Computed values

(010)-oriented ZnBeSe2 surface (Pmc21, no. 26), thickness t = 19.8 Å; TASK; computed smallest direct gap: 3.898 eV
(010)-oriented InCuAg4 surface (Amm2, no. 38), thickness t = 5.9 Å; PET-MAD-S 1.6 (machine-learned potential); surface energy σ: 0.86 J m-2
SnGeBi4Te8 (P2/m, no. 10), 2D form, number of layers: 1; rVV10; ΔHf: -0.15 eV per atom
RhTi, (001) surface slab, t ≈ 8 Å, outermost Rh atoms replaced with Ni; DFT-HSE06; D(E) averaged from about 0.2 eV below to about 0.2 eV above EF: 0.442 states/eV per atom